First-principles data

We ran HSE on Ga2O3 [Ia-3] (at 1.5 GPa) and found that its calculated energy gap is 4.4 eV. When Ga2O3 (β, C2/m) at ambient pressure is measured, the band gap is 4.85 eV (approximate). We ran HSE on Zr$_{4}$Ta$_{4}$AgAu$_{3}$ [I4mm, No. 107] and found that its DOS within ~0.4 eV of E$_{F}$ is 0.647 states/eV per atom. We ran GGA-PBEsol on ordered InSb$_{0.75}$P$_{0.25}$ [Cm, No. 8] (remark: without LO-TO splitting) and found that its highest Γ-point phonon frequency is 281 cm^-1. When Al$_{7}$N$_{2}$P$_{5}$ [R3m, No. 160] is calculated with DFT-LDA (remark: doubtful: it includes the strain energy of another functional's geometry), the formation energy per atom is -0.7 eV per atom. We ran rev-vdW-DF2 on CaLaS$_{2}$ [R$\bar{3}$m, No. 166] and found that its atomic volume is 24 Å³ per atom. When TlCdRhCl$_{6}$ [P312, No. 149] (-1% (10$\bar{1}$0) biaxial strain) is calculated with HSE, the lowest zone-centre optic mode frequency (negative when imaginary) is 31.12 cm^-1. When Z-phase TaCrN [P4/nmm, No. 129] (+0.75% (001) biaxial strain) is calculated with HSE, the calculated energy gap is 0.0 eV. We ran SevenNet-l3i5 (machine-learned potential) on YNiAuZn [R3m] (+0.75% biaxial strain in the (0001) plane) and found that its lowest zone-centre optic mode frequency (negative when imaginary) is 93.21 cm^-1. When Ge$_{3}$Si$_{2}$C [I$\bar{4}$m2, No. 119] (+1% (001) biaxial strain) is calculated with DFT-LDA, the DOS within ~0.2 eV of E$_{F}$ is 0.039 states/eV per atom. We ran r²SCAN on NaHSeO$_{4}$ (sodium hydrogen selenate) [I$\bar{4}$, No. 82] and found that its formation energy per atom is -0.8 eV per atom. As measured, NaHSeO4 (phase not stated) has a formation enthalpy of -821.4 kJ/mol, or -1.2162 eV/atom (298 K). We ran GGA-PBEsol on CuAlSTe [I2$_{1}$2$_{1}$2$_{1}$, No. 24] and found that its formation energy per atom is -0.5 eV per atom. When K$_{2}$HfCl$_{2}$Br$_{4}$ [C2/m, No. 12] is calculated with HSE06+BSE, the binding energy of the lowest Q = 0 exciton is 1.511 eV, the E$_{opt}$ (first bright exciton) is 3.078 eV and the refractive index at λ = 589 nm from the Bethe–Salpeter equation is 1.981. When La2NiGa3 [Pmm2] is calculated with r²SCAN, the density ρ is 6.683 g cm⁻³, the average nearest-neighbor distance is 2.722 Å, the unit-cell edge length a is 4.103 Å, the cell length b is 4.335 Å, the lattice constant c is 7.624 Å and the Ga-site bond length averaged over the 3 nearest neighbours is 2.536 Å. We ran optB86b-vdW on Ge$_{3}$Se$_{2}$Te [P2$_{1}$/m, No. 11] and found that its calculated energy gap is 0.4 eV. When cubic CsO4Cl [F-43m] is calculated with PBEsol+D3(BJ), the formation energy per atom is -0.8 eV per atom. Experimentally, CsO4Cl (orthorhombic, Pnma) has a formation enthalpy of -103.86 kcal/mol (298 K). We ran GGA-PBEsol on SrZnF$_{5}$ [C2/c, No. 15] and found that its unit-cell edge length a is 9.288 Å, its cell length b is 6.557 Å, its lattice constant c is 8.013 Å, its density ρ is 3.738 g cm⁻³, its average nearest-neighbor distance is 1.977 Å and its ∠(a, c) of the conventional cell is 115.5 degrees. We ran r²SCAN on Ba$_{3}$As$_{2}$O$_{8}$ [R$\bar{3}$m, No. 166] (remark: doubtful: two programs disagree under PBEsol) and found that its calculated energy gap is 5.2 eV. When ZrIrPtAu [Pmmm, No. 47] is calculated with HSE, the formation energy per atom is -0.8 eV per atom. We ran GGA-PBEsol on CaScGa [P4/nmm, No. 129] (remark: doubtful) and found that its ab-plane electron-phonon resistivity at 300 K is 69.54 uOhm cm, its c-axis resistivity due to electron-phonon scattering at 300 K is 85.43 uOhm cm, its dimensionless electron–phonon coupling λ$_{el}$-ph is 0.272 and its average distance an electron travels between collisions at 300 K is 6.306 nm. We ran GGA-PBEsol on Y2Ni4Si2AsP [Amm2] and found that its v$_{L}$ (polycrystal) is 6.224 km s⁻¹, its S-wave velocity of the polycrystalline material is 3.463 km s⁻¹ and its elastic-constant Debye temperature T$_{D}$ is 470.9 K. When Hf$_{2}$TaWC$_{4}$ [Cmmm, No. 65] is calculated with r²SCAN, the density ρ is 13.93 g cm⁻³, the average nearest-neighbor distance is 2.247 Å, the unit-cell edge length a is 6.383 Å, the cell length b is 8.991 Å, the lattice constant c is 3.198 Å and the W-site bond length averaged over the 6 nearest neighbours is 2.248 Å. When AuAlTe$_{2}$ [I$\bar{4}$2d, No. 122] is calculated with GGA-PBEsol, the lowest zone-centre optic mode frequency (negative when imaginary) is 22.74 cm^-1, the average lattice thermal conductivity at 300 K is 0.668 W/mK, the lattice thermal conductivity κ$_{⊥}$ (normal to c) at 300 K is 0.691 W/mK, the lattice thermal conductivity in the c direction at 300 K is 0.622 W/mK and the Tr(κ$_{L}$)/3 at 300 K with zero isotopic mass variance is 0.669 W/mK. We ran PET-OMat-S (machine-learned potential) on La$_{3}$CuN$_{3}$ [P4/mmm, No. 123] and found that its stiffness matrix element C44 is 44.79 GPa, its Poisson's ratio (Voigt–Reuss–Hill average) is 0.285, its v$_{L}$ (polycrystal) is 5.138 km s⁻¹, its S-wave velocity of the polycrystalline material is 2.815 km s⁻¹ and its elastic-constant Debye temperature T$_{D}$ is 357.6 K. When HgBe$_{3}$S$_{2}$Te$_{2}$ [P3m1, No. 156] is calculated with DFT-LDA (remark: doubtful: it relaxed to a cell whose proportions differ from the given one's by over 8%), the formation energy per atom is -0.5 eV per atom.